pristine Mo(110), reaction [C5H14NSi]* + Mo(NtBu)2(NMe2)2 → NMe2* + [C5H14NSi]Mo(NtBu)2(NMe2)* (Mo(NtBu)2(NMe2)2 = bis(tert-butylimido)bis(dimethylamido)molybdenum) at a full inhibitor layer of (dimethylamino)trimethylsilane (bound by SiMe3(NMe2) → SiC5H14N* + ½ H2; 2.0 per nm²), 10 Pa gas pressure, 1.54 nm² cell; transition-state theory on optB88-vdW//r2SCAN+rVV10 (remark: not checked against measurements; the product can fall back, so it assumes a further step that takes 1 s; with estimated vibrations); log10 of the net rate per site in s⁻¹ at 150 °C, for this reaction in the absence of competing ones -10.2; log10 of the net rate per site in s⁻¹ at 250 °C, for this reaction in the absence of competing ones -10.0; log10 of the net rate per site in s⁻¹ at 350 °C, for this reaction in the absence of competing ones -11.4
β-phase Si3N4 (0001) facet with areal densities [Cl] = 6.0 nm⁻² and [NH] = 6.0 nm⁻², reaction Cl* + SiMe3(NMe2) → NMe2* + SiMe3Cl (SiMe3(NMe2) = (dimethylamino)trimethylsilane), 10 Pa gas pressure, 1.50 nm² cell; transition-state theory on optB88-vdW//r2SCAN+rVV10 (remark: r2SCAN+rVV10 missed its lab check on sticking probabilities; the saddle covers only part of the step); log10 of the net rate per site in s⁻¹ at 150 °C, for this reaction in the absence of competing ones -41.2; log10 of the net rate per site in s⁻¹ at 250 °C, for this reaction in the absence of competing ones -34.1; log10 of the net rate per site in s⁻¹ at 350 °C, for this reaction in the absence of competing ones -29.4; log10 of the net rate per site in s⁻¹ at 450 °C, for this reaction in the absence of competing ones -25.9
bare C54-TiSi2(001), reaction [C4H7O]* + Hf(NMe2)4 → NMe2* + [C4H7O]Hf(NMe2)3* (Hf(NMe2)4 = tetrakis(dimethylamido)hafnium) at a full inhibitor layer of butanal (bound by butanal → C4H7O* + H*; 3.8 per nm²), less one molecule per cell,, 1.57 nm² cell, gas at 10 Pa; transition-state theory on r2SCAN+rVV10 (remark: not checked against measurements; an unconfirmed saddle; the product can fall back, so it assumes a further step that takes 1 s; the slab has a lower form; with estimated vibrations); log10 of the net rate per site in s⁻¹ at 150 °C, for this reaction in the absence of competing ones -15.3; log10 of the net rate per site in s⁻¹ at 250 °C, for this reaction in the absence of competing ones -16.0; log10 of the net rate per site in s⁻¹ at 350 °C, for this reaction in the absence of competing ones -16.4
a-Al2O3 with a surface OH coverage of 7.2 per nm², reaction CH3S* + H* → MeSH at a full inhibitor layer of methanethiol (bound by MeSH + OH* → CH3S* + H2O; 4.5 per nm²), supercell area of 1.11 nm²; transition-state theory on optB88-vdW//r2SCAN+rVV10 (remark: r2SCAN+rVV10 missed its lab check on layers' densities and losses; an unconfirmed saddle; one patch of a glass that a learned potential made; the slab has a lower form; with estimated vibrations); log10 of the net rate per site in s⁻¹ at 150 °C, for this reaction in the absence of competing ones -4.4; log10 of the net rate per site in s⁻¹ at 250 °C, for this reaction in the absence of competing ones -0.3; log10 of the net rate per site in s⁻¹ at 350 °C, for this reaction in the absence of competing ones 2.4; log10 of the net rate per site in s⁻¹ at 450 °C, for this reaction in the absence of competing ones 4.4
a-SiO2 with a surface OH coverage of 4.1 per nm², reaction OH* + triazole → C2H2N3* + H2O (triazole = 1,2,4-triazole), 10 Pa gas pressure, 1.45 nm² cell; transition-state theory on ωB97M-V//r2SCAN+rVV10 (remark: r2SCAN+rVV10 missed its lab check on sticking probabilities; one patch of a glass that a learned potential made; the slab has a lower form); log10 of the net rate per site in s⁻¹ at 150 °C, for this reaction in the absence of competing ones -5.9; log10 of the net rate per site in s⁻¹ at 250 °C, for this reaction in the absence of competing ones -4.3; log10 of the net rate per site in s⁻¹ at 350 °C, for this reaction in the absence of competing ones -3.8; log10 of the net rate per site in s⁻¹ at 450 °C, for this reaction in the absence of competing ones -3.5
Cu2O(100) with 5.6 bridging OH per 100 Å² (model for the native oxide on copper), reaction HfCp(NMe2)3 → Hf(C5H5)(NMe2)2* + NMe2* (with further changes of bonds; HfCp(NMe2)3 = (cyclopentadienyl)tris(dimethylamido)hafnium), 10 Pa gas pressure, 1.43 nm² cell; transition-state theory on optB88-vdW//r2SCAN+rVV10 (remark: r2SCAN+rVV10 missed its lab check on sticking probabilities; a lower path may exist; other bonds change too; the product can fall back, so it assumes a further step that takes 1 s; with estimated vibrations); log10 of the net rate per site in s⁻¹ at 150 °C, for this reaction in the absence of competing ones 1.6; log10 of the net rate per site in s⁻¹ at 250 °C, for this reaction in the absence of competing ones 0.5; log10 of the net rate per site in s⁻¹ at 350 °C, for this reaction in the absence of competing ones -0.9; log10 of the net rate per site in s⁻¹ at 450 °C, for this reaction in the absence of competing ones -3.0
a-Ta2O5 with a surface OH coverage of 4.7 per nm², reaction O-H* + RuCpEt(CO)2 → O-RuEt(CO)2* + CpH (RuCpEt(CO)2 = dicarbonyl(cyclopentadienyl)(ethyl)ruthenium), 10 Pa gas pressure, 1.27 nm² cell; transition-state theory on r2SCAN+rVV10 (remark: this method missed its lab check on sticking probabilities; one patch of a glass that a learned potential made; the slab has a lower form; with estimated vibrations); log10 of the net rate per site in s⁻¹ at 150 °C, for this reaction in the absence of competing ones -8.1; log10 of the net rate per site in s⁻¹ at 250 °C, for this reaction in the absence of competing ones -6.3; log10 of the net rate per site in s⁻¹ at 350 °C, for this reaction in the absence of competing ones -5.0; log10 of the net rate per site in s⁻¹ at 450 °C, for this reaction in the absence of competing ones -4.2
pristine Ru(0001), reaction [C4H10O3P]H* + Hf(NMe2)4 → [C4H10O3P]Hf(NMe2)3* + HNMe2 (Hf(NMe2)4 = tetrakis(dimethylamido)hafnium) at a full inhibitor layer of butylphosphonic acid (bound by BuPO3H2 → PC4H10O3* + ½ H2; 5.7 per nm²), 10 Pa gas pressure, 1.57 nm² cell; transition-state theory on rev-vdW-DF2//r2SCAN+rVV10 (remark: not checked against measurements; a lower path may exist; from a constrained structure, not a true saddle; the final products' energy is unknown; the reference layer relaxed to a lower form; with estimated vibrations); log10 of the net rate per site in s⁻¹ at 150 °C, for this reaction in the absence of competing ones -69.2; log10 of the net rate per site in s⁻¹ at 250 °C, for this reaction in the absence of competing ones -57.3; log10 of the net rate per site in s⁻¹ at 350 °C, for this reaction in the absence of competing ones -49.1
amorphous HfO2 with 6.7 OH per nm², reaction [C6H5N]H* + Ru(EtCp)2 → [C6H5N]Ru(EtCp)* + EtCpH (Ru(EtCp)2 = bis(ethylcyclopentadienyl)ruthenium) at a full inhibitor layer of aniline (bound by aniline + OH* → C6H6N* + H2O; 4.2 per nm²), less one molecule per cell,, 1.19 nm² cell, gas at 10 Pa; transition-state theory on HSE06-D3(BJ)//r2SCAN+rVV10 (remark: not checked against measurements; one patch of a glass that a learned potential made; with estimated vibrations); log10 of the net rate per site in s⁻¹ at 150 °C, for this reaction in the absence of competing ones -28.6; log10 of the net rate per site in s⁻¹ at 250 °C, for this reaction in the absence of competing ones -23.5; log10 of the net rate per site in s⁻¹ at 350 °C, for this reaction in the absence of competing ones -20.0
TiN(100) (clean surface), reaction SiMe3(OMe) → SiMe3* + OMe* (SiMe3(OMe) = methoxytrimethylsilane), 10 Pa gas pressure, 1.16 nm² cell; transition-state theory on r2SCAN+rVV10 (remark: this method missed its lab check on sticking probabilities; a higher saddle may lie on the way; no saddle was found; the path is probably at a poor site; the product can fall back, so it assumes a further step that takes 1 s); log10 of the net rate per site in s⁻¹ at 150 °C, for this reaction in the absence of competing ones -5.7; log10 of the net rate per site in s⁻¹ at 250 °C, for this reaction in the absence of competing ones -7.4; log10 of the net rate per site in s⁻¹ at 350 °C, for this reaction in the absence of competing ones -8.6; log10 of the net rate per site in s⁻¹ at 450 °C, for this reaction in the absence of competing ones -9.4
bare W(110), reaction pyrrole → C4H4N* + H* (by C-H scission), 1.13 nm² cell, gas at 10 Pa; transition-state theory on r2SCAN+rVV10 (remark: this method missed its lab check on sticking probabilities; assumes that the H is carried off); log10 of the net rate per site in s⁻¹ at 150 °C, for this reaction in the absence of competing ones 4.4; log10 of the net rate per site in s⁻¹ at 250 °C, for this reaction in the absence of competing ones 4.4; log10 of the net rate per site in s⁻¹ at 350 °C, for this reaction in the absence of competing ones 4.4; log10 of the net rate per site in s⁻¹ at 450 °C, for this reaction in the absence of competing ones 4.4
pristine Cu(111), reaction [C6H4N3]* + Hf(NMe2)4 → NMe2* + [C6H4N3]Hf(NMe2)3* (Hf(NMe2)4 = tetrakis(dimethylamido)hafnium) at a full inhibitor layer of benzotriazole (bound by benzotriazole → C6H4N3* + ½ H2; 4.7 per nm²), less one molecule per cell,, 10 Pa gas pressure, 1.48 nm² cell; transition-state theory on optB88-vdW//r2SCAN+rVV10 (remark: not checked against measurements; an unconfirmed saddle; the product can fall back, so it assumes a further step that takes 1 s; with estimated vibrations); log10 of the net rate per site in s⁻¹ at 150 °C, for this reaction in the absence of competing ones -23.4; log10 of the net rate per site in s⁻¹ at 250 °C, for this reaction in the absence of competing ones -22.4; log10 of the net rate per site in s⁻¹ at 350 °C, for this reaction in the absence of competing ones -21.8
Si(100)-(2×1), with one H on each dimer atom, carrying the product of Mo(CO)6 → Mo(CO)5* + CO, reaction Mo(CO)5* + H2 → Mo(CO)4(H2)* + CO, 1.18 nm² cell, gas at 10 Pa; transition-state theory on r2SCAN+rVV10 (remark: not checked against measurements; a lower path may exist; the ligand could probably leave far faster unaided); log10 of the net rate per site in s⁻¹ at 150 °C, for this reaction in the absence of competing ones -13.2; log10 of the net rate per site in s⁻¹ at 250 °C, for this reaction in the absence of competing ones -9.7; log10 of the net rate per site in s⁻¹ at 350 °C, for this reaction in the absence of competing ones -7.3; log10 of the net rate per site in s⁻¹ at 450 °C, for this reaction in the absence of competing ones -5.6
a-TiO2 with a surface OH coverage of 4.1 per nm², reaction O-H* + HfCp(OMe)3 → O-Hf(C5H5)(OMe)2* + MeOH (HfCp(OMe)3 = (cyclopentadienyl)trimethoxohafnium), 10 Pa gas pressure, 1.46 nm² cell; transition-state theory on optB88-vdW//r2SCAN+rVV10 (remark: r2SCAN+rVV10 missed its lab check on sticking probabilities; one patch of a glass that a learned potential made; with estimated vibrations); log10 of the net rate per site in s⁻¹ at 150 °C, for this reaction in the absence of competing ones 4.1; log10 of the net rate per site in s⁻¹ at 250 °C, for this reaction in the absence of competing ones 4.1; log10 of the net rate per site in s⁻¹ at 350 °C, for this reaction in the absence of competing ones 4.1; log10 of the net rate per site in s⁻¹ at 450 °C, for this reaction in the absence of competing ones 4.0
OH-terminated a-WO3 (4.1 OH/nm²) as a model for tungsten native oxide, reaction O-H* + Hf(NMe2)4 → O-Hf(NMe2)3* + HNMe2 (Hf(NMe2)4 = tetrakis(dimethylamido)hafnium) at a full inhibitor layer of acetic acid (bound by AcOH + OH* → C2H3O2* + H2O; 3.4 per nm²), less one molecule per cell,, 10 Pa gas pressure, 1.46 nm² cell; transition-state theory on HSE06-D3(BJ)//r2SCAN+rVV10 (remark: not checked against measurements; from a constrained structure, not a true saddle; its electronic state is in doubt; may be too low, as electrons probably enter the slab's coarsely sampled conduction band; one patch of a glass that a learned potential made; the constraint may raise the top; with estimated vibrations); log10 of the net rate per site in s⁻¹ at 150 °C, for this reaction in the absence of competing ones -2.0; log10 of the net rate per site in s⁻¹ at 250 °C, for this reaction in the absence of competing ones -2.6; log10 of the net rate per site in s⁻¹ at 350 °C, for this reaction in the absence of competing ones -3.0
OH-terminated wz-CoO(0001), 5.7 bridge-bonded OH per nm², a model for cobalt's native oxide, reaction H2 → H* + H*, 10 Pa gas pressure, 1.40 nm² cell; transition-state theory on r2SCAN+rVV10 (remark: this method missed its lab check on barriers; the product can fall back, so it assumes a further step that takes 1 s; with estimated vibrations); log10 of the net rate per site in s⁻¹ at 150 °C, for this reaction in the absence of competing ones -9.2; log10 of the net rate per site in s⁻¹ at 250 °C, for this reaction in the absence of competing ones -9.4; log10 of the net rate per site in s⁻¹ at 350 °C, for this reaction in the absence of competing ones -9.5; log10 of the net rate per site in s⁻¹ at 450 °C, for this reaction in the absence of competing ones -9.6